DFT results

compound  symmetry  method  result
SrAg2MnV2O8  C2/c  r2SCAN+U  zz component of the Ag electric-field-gradient tensor in its principal axis system -9.67 ×10²¹ V/m²; quadrupole asymmetry parameter for silver 0.07; zz component of the Sr electric-field-gradient tensor in its principal axis system 4.33 ×10²¹ V/m²; quadrupole asymmetry parameter for strontium 0.58; magnitude of e²qQ/h at the Sr site 32.0 MHz; highest NQR transition frequency for Sr 5.18 MHz
Br6Cs2GeMn  Fm-3m  r2SCAN+U+rVV10  magnetic moment per atom 0.0 μ_B/atom
F6HfPd  R-3  r2SCAN  4d-projected electron count per Pd site in the occupied bands 8.2; Pd 4d-band center vs. VBM (occupied states) -1.22 eV; 5d-projected electron count per Hf site in the occupied bands 1.4; Hf 5d-band center vs. VBM (occupied states) -4.39 eV; 2p-projected electron count per F site in the occupied bands 5.6; F 2p-band center vs. VBM (occupied states) -3.47 eV
Al2Ca3Sn3  Pnma  HSE06  calculated band gap including spin-orbit coupling 0.00 eV